Computed values

- Nb3 Ta1 W4 (Cmmm), strained +2.25% in shear between [001] and [010]: r²SCAN mean distance to the nearest neighbour 2.751 Å, shortest distance from Ta to its first shell of neighbours 2.795 Å, longest distance from Ta to its first shell of neighbours 3.368 Å
- Te2 W1, isolated sheet, at the lattice parameters of SnTe₂: GGA-PBE mean distance to the nearest neighbour 2.837 Å, height between the outermost atoms 3.075 Å, mean distance from the W site to its 6 nearest neighbours 2.837 Å
- S5 Se1 Sn3, isolated sheet: GGA-PBEsol mean distance to the nearest neighbour 2.582 Å, height between the outermost atoms 3.096 Å, lattice constant a 6.357 Å, mean distance from the Sn site to its 6 nearest neighbours 2.593 Å
- S4 Sn1 Ti1, isolated sheet, +1% equibiaxial in-plane strain: GGA-PBE mean distance to the nearest neighbour 2.493 Å, height between the outermost atoms 2.871 Å, shortest distance from Sn to its first shell of neighbours 2.557 Å, longest distance from Sn to its first shell of neighbours 2.633 Å
- SnGeSi4 (Imm2), -2.25% biaxial strain in the (001) plane, other dimensions held: GGA-PBEsol mean distance to the nearest neighbour 2.383 Å, shortest distance from Sn to its first shell of neighbours 2.513 Å, longest distance from Sn to its first shell of neighbours 2.517 Å
- Co2 Fe1 Sn3 (Cmmm), +1% strain along [100], no Poisson relaxation: GGA-PBEsol mean distance to the nearest neighbour 2.602 Å, shortest distance from Fe to its first shell of neighbours 2.601 Å, longest distance from Fe to its first shell of neighbours 2.653 Å
- Al1 Ga3 In4 N8 (Pm), strained +1.5% in shear between [001] and [010]: GGA-PBE mean distance to the nearest neighbour 2.012 Å, shortest distance from In to its first shell of neighbours 2.110 Å, longest distance from In to its first shell of neighbours 2.239 Å
- C, isolated sheet, in-plane uniaxial ε = +1%, ⊥ shortest lattice translation: GGA-PBEsol mean distance to the nearest neighbour 1.422 Å, height between the outermost atoms 0.000 Å, shortest distance from C to its first shell of neighbours 1.422 Å, longest distance from C to its first shell of neighbours 1.431 Å, transverse strain in the plane -0.179 %